tetragonal intermetallic WAg₂Cu (P4/mmm)
functional: DFT-PBEsol
lowest optical phonon at the zone centre (negative if imaginary): 92.71 cm⁻¹

rhombohedral Al₂In₃AsSb₄ (R3m), (0001) in-plane biaxial strain of -1%
functional: SevenNet-l3i5 (machine-learned potential)
lowest optical phonon at the zone centre (negative if imaginary): 22.76 cm⁻¹

Cs4TlCl5 (I4), -2.4% uniaxial strain along [100]
functional: DFT-PBEsol
lowest optical phonon at the zone centre (negative if imaginary): 32.95 cm⁻¹
mean electronic relative permittivity: 2.802
long-wavelength refractive index (mean over directions): 1.674

tetragonal SiO₂ (I4̄)
functional: DFT-PBEsol
lowest optical phonon at the zone centre (negative if imaginary): 12.17 cm⁻¹

ScPt2Al3 (P6/mmm), on the lattice of YPt2Al3
functional: DFT-PBEsol
lowest optical phonon at the zone centre (negative if imaginary): 17.79 cm⁻¹

monoclinic cesium rubidium bismuth sulfide CsRbBi₂S₄ (C2)
functional: PET-OMAD-S (machine-learned potential)
lowest optical phonon at the zone centre (negative if imaginary): 36.64 cm⁻¹

trigonal HfSeTe (P3̄m1)
functional: optB88-vdW
lowest optical phonon at the zone centre (negative if imaginary): 12.90 cm⁻¹

rhombohedral intermetallic Ba₂AgCu (R3m)
functional: DFT-r2SCAN
lowest optical phonon at the zone centre (negative if imaginary): 45.27 cm⁻¹

double perovskite La₂MgGeO₆, pressure: 15 GPa
functional: PET-OMAD-S (machine-learned potential)
lowest optical phonon at the zone centre (negative if imaginary): 108.5 cm⁻¹

chalcopyrite SnZnAs₂
functional: DFT-r2SCAN
lowest optical phonon at the zone centre (negative if imaginary): 65.92 cm⁻¹
mean lattice thermal conductivity at 300 K: 17.32 W/(m K)
lattice thermal conductivity across the c axis at 300 K: 16.85 W/(m K)
lattice thermal conductivity along the c axis at 300 K: 18.27 W/(m K)
mean lattice thermal conductivity at 300 K with a single isotope of each element: 17.79 W/(m K)
expt.: thermal conductivity 15 W/(m K) (chalcopyrite, 300 K)

Sr2PtH4 (I4/mmm), +1% biaxial strain in the (001) plane
functional: DFT-r2SCAN
lowest optical phonon at the zone centre (negative if imaginary): 80.95 cm⁻¹

orthorhombic intermetallic NbRh₅ (Cmmm), (001) in-plane biaxial strain of -1.2%
functional: DFT-PBEsol
lowest optical phonon at the zone centre (negative if imaginary): 151.6 cm⁻¹

rhombohedral Mo₂Ti₃Si₂C₇ (R3m), (0001) in-plane biaxial strain of -2.25%
functional: DFT-r2SCAN
lowest optical phonon at the zone centre (negative if imaginary): 25.16 cm⁻¹

rhombohedral copper platinum fluoride CuPtF₆ (R3̄), +2% [0001] uniaxial strain, lateral dimensions fixed
functional: DFT-PBEsol
lowest optical phonon at the zone centre (negative if imaginary): 111.2 cm⁻¹

tetragonal intermetallic SrPdAl₃ (I4mm), [001]–[110] shear strain: +1.12%
functional: DFT-HSE06
lowest optical phonon at the zone centre (negative if imaginary): 105.2 cm⁻¹

Ba2ZnO3 (Immm)
functional: DFT-PBEsol
lowest optical phonon at the zone centre (negative if imaginary): -114.6 cm⁻¹